Simulation summary

- gaseous TiCp2Cl2, name: dichlorobis(cyclopentadienyl)titanium: binary-encounter-Bethe (BEB) theory on Hartree-Fock orbitals with an ωB97M-V threshold (remark: not checked against measurements; Hartree-Fock's electronic state may differ from DFT's) total electron-impact ionization cross section at 10 eV 0.430 Å², total electron-impact ionization cross section at 12 eV 1.69 Å², total electron-impact ionization cross section at 15 eV 4.96 Å², total electron-impact ionization cross section at 20 eV 11.3 Å², total electron-impact ionization cross section at 30 eV 20.7 Å², total electron-impact ionization cross section at 50 eV 28.6 Å²
- gaseous Cu(hfac)(vtms), name: (hexafluoroacetylacetonato)(vinyltrimethylsilane)copper: binary-encounter-Bethe (BEB) theory on Hartree-Fock orbitals with an ωB97M-V threshold (remark: not checked against measurements; its ionization threshold is unsure; Hartree-Fock's electronic state may differ from DFT's) total electron-impact ionization cross section at 10 eV 0.152 Å², total electron-impact ionization cross section at 12 eV 0.518 Å², total electron-impact ionization cross section at 15 eV 1.91 Å², total electron-impact ionization cross section at 20 eV 6.54 Å², total electron-impact ionization cross section at 30 eV 16.3 Å², total electron-impact ionization cross section at 50 eV 26.8 Å²
- gaseous B(allyl)Me2, name: (allyl)dimethylborane: binary-encounter-Bethe (BEB) theory on Hartree-Fock orbitals with an ωB97M-V threshold (remark: not checked against measurements) total electron-impact ionization cross section at 10 eV 0.140 Å², total electron-impact ionization cross section at 12 eV 0.498 Å², total electron-impact ionization cross section at 15 eV 1.67 Å², total electron-impact ionization cross section at 20 eV 5.03 Å², total electron-impact ionization cross section at 30 eV 10.1 Å², total electron-impact ionization cross section at 50 eV 14.2 Å²
- gaseous PtS, name: platinum monosulfide: binary-encounter-Bethe (BEB) theory on Hartree-Fock orbitals with an ωB97M-V threshold (remark: not checked against measurements; Hartree-Fock's electronic state may differ from DFT's) total electron-impact ionization cross section at 10 eV 0.158 Å², total electron-impact ionization cross section at 12 eV 0.909 Å², total electron-impact ionization cross section at 15 eV 2.44 Å², total electron-impact ionization cross section at 20 eV 4.78 Å², total electron-impact ionization cross section at 30 eV 7.60 Å², total electron-impact ionization cross section at 50 eV 9.65 Å²
- gaseous iPr-fmd, name: the neutral radical of the N,N'-diisopropylformamidinato ligand: binary-encounter-Bethe (BEB) theory on Hartree-Fock orbitals with an ωB97M-V threshold (remark: not checked against measurements) total electron-impact ionization cross section at 10 eV 0.0782 Å², total electron-impact ionization cross section at 12 eV 0.310 Å², total electron-impact ionization cross section at 15 eV 1.69 Å², total electron-impact ionization cross section at 20 eV 6.02 Å², total electron-impact ionization cross section at 30 eV 13.0 Å², total electron-impact ionization cross section at 50 eV 19.2 Å²
- gaseous Pt(CO), name: carbonylplatinum: binary-encounter-Bethe (BEB) theory on Hartree-Fock orbitals with an ωB97M-V threshold (remark: not checked against measurements; its ionization threshold is unsure; Hartree-Fock's electronic state may differ from DFT's) total electron-impact ionization cross section at 10 eV 0.140 Å², total electron-impact ionization cross section at 12 eV 0.754 Å², total electron-impact ionization cross section at 15 eV 2.00 Å², total electron-impact ionization cross section at 20 eV 3.81 Å², total electron-impact ionization cross section at 30 eV 6.47 Å², total electron-impact ionization cross section at 50 eV 8.65 Å²
- gaseous SiHFCl, name: chlorofluorosilyl radical: binary-encounter-Bethe (BEB) theory on Hartree-Fock orbitals with an ωB97M-V threshold (remark: not checked against measurements) total electron-impact ionization cross section at 10 eV 0.0934 Å², total electron-impact ionization cross section at 12 eV 0.307 Å², total electron-impact ionization cross section at 15 eV 0.870 Å², total electron-impact ionization cross section at 20 eV 2.33 Å², total electron-impact ionization cross section at 30 eV 4.63 Å², total electron-impact ionization cross section at 50 eV 6.55 Å²
- gaseous Ru(CO)4(PF3), name: tetracarbonyl(trifluorophosphine)ruthenium: binary-encounter-Bethe (BEB) theory on Hartree-Fock orbitals with an ωB97M-V threshold (remark: not checked against measurements; Hartree-Fock's electronic state may differ from DFT's) total electron-impact ionization cross section at 10 eV 0.239 Å², total electron-impact ionization cross section at 12 eV 0.735 Å², total electron-impact ionization cross section at 15 eV 1.69 Å², total electron-impact ionization cross section at 20 eV 3.80 Å², total electron-impact ionization cross section at 30 eV 9.66 Å², total electron-impact ionization cross section at 50 eV 15.9 Å²